Simulation summary

Within hybrid DFT (HSE06), interstitial O near the interface of amorphous HfO2 on amorphous SiO2 (2.1 Å into the amorphous HfO2 from interface 2, bonded to 1 Hf + 1 Si at charge 0, bonded to 2 Hf + 1 Si at charge -2) (remark: one site in one model; the defect moves or rebonds away from this site; its depth differs with its charge; this method missed its lab check) is found to have a 0/-2 trap level above the valence band edge of amorphous HfO2 of 1.89 eV, an E_C − E_t (0/-2, a-HfO2) of 3.66 eV, a 0/-2 trap level above the valence band edge of amorphous SiO2 of 2.36 eV and an E_C − E_t (0/-2, a-SiO2) of 5.11 eV.

Within TASK, interstitial O near the a-HfO2/a-Al2O3 interface (0.9 Å into the amorphous HfO2 from interface 1, bonded to 1 Hf + 1 O at charge +2, bonded to 2 Al + 1 Hf at charge -2) (remark: one site in one model; a metastable level in HSE06; the glass itself may hold the carrier; not converged with the cell's size; its depth differs with its charge; the same calculation in HSE06 missed its lab check) is found to have a -1/-2 trap level above the valence band edge of amorphous HfO2 of 0.64 eV.